Simulation summary

Formula & System & Method & Remark & Energy of the initial state relative to the neutral site alone and H2 in the gas [eV] \\
\hline
near-interface oxygen vacancy in a-HfO$_2$/a-InGa$_3$Zn$_2$O$_8$ & 1.0 Å into the amorphous HfO2 from interface 1, total charge 0, reaction: the O vacancy + H2 → 2 H on its cations & r2SCAN & one path at one site in one model; the H2 is bound to the site; the reactants have a lower arrangement; not checked against measurements & 0.01 \\